DFT results

Formula & Case & Theory & Remark & Result \\
\hline
reaction Ru(PhEt)(chd)* → Ru(cyclo[C(CH2CH2)CHCHCHCHCH])(chd)* + H* on Ru(10-15) precovered with 5.9 NH per nm² & 1.69 nm² cell, PhEt: ethylbenzene, chd: 1,3-cyclohexadiene & harmonic transition-state theory on RPBE//rev-vdW-DF2 & the layer rearranges into a higher form than its reference, and a lower one may exist; the search may have missed a lower arrangement of the layer; may be too fast, as any rise to the separated fragments isn't counted & log10 of the reaction probability per collision from the gas (300 °C, if the layer doesn't block it) -22.0 \\
the reaction Mo((CH3)3CN)2(N(CH3)2)2* → Mo((CH3)3CN)2(N(CH3)2)* + N(CH3)2* on Mo(110) precovered with 4.6 CO per nm² & 1.75 nm² cell & harmonic transition-state theory on rev-vdW-DF2 & this method missed its lab check on clean surfaces' barriers; any barrier to entering the layer is left out; may be too fast, as any rise to the separated fragments isn't counted & log10 of the reaction probability per collision from the gas (300 °C, if the layer doesn't block it) 0.0 \\
*HCN → *CH + *N on Ir(111) predosed with nitrogen to 3.9 atoms nm⁻² & 1.03 nm² cell & harmonic transition-state theory on rev-vdW-DF2 & this method missed its lab check on clean surfaces' barriers; the barrier may be too high, as the path starts above the reactants' lowest state; the layer rearranges into a higher form than its reference, and a lower one may exist; any barrier to entering the layer is left out & log10 of the reaction probability per collision from the gas (300 °C, if the layer doesn't block it) -6.2 \\
reaction Rh(Me-amd)(CO)2* → Rh(Me-amd)(CO)* + CO* on Rh(111) precovered with 6.4 CH3 per nm² & 1.57 nm² cell, Me-amd: N,N'-dimethylacetamidinate & harmonic transition-state theory on rev-vdW-DF2 & this method missed its lab check on clean surfaces' barriers; the saddle has no imaginary mode on a rigid slab; any barrier to entering the layer is left out; may be too fast, as any rise to the separated fragments isn't counted & log10 of the reaction probability per collision from the gas (300 °C, if the layer doesn't block it) 0.0 \\
reaction Ni(EtCp)2* → Ni(EtCp)* + (EtCp)* on Ni/Si-terminated NiSi(111) precovered with 1.3 (EtCp) per nm² & 1.54 nm² cell & harmonic transition-state theory on rev-vdW-DF2 & this method missed its lab check on clean surfaces' barriers; any barrier to entering the layer is left out; DFT didn't follow the whole path & log10 of the reaction probability per collision from the gas (300 °C, if the layer doesn't block it) -1.8 \\
fragmentation of surface-bound Co(CH₂CHCH₂)(CO)₃ into Co(CH₂CHCH₂)(CO)₂ and CO adsorbates on Si-terminated CoSi₂(111) after preadsorption of 6.1 × 10¹⁴ Co atoms/cm² & 1.49 nm² cell & harmonic transition-state theory on optB88-vdW//rev-vdW-DF2 & the same calculation in rev-vdW-DF2 missed its lab check on clean surfaces' barriers; the barrier may be far too high, as the path may not begin at the reactant's lowest pose; may be too fast, as any rise to the separated fragments isn't counted & log10 of the reaction probability per collision from the gas (300 °C) 0.0 \\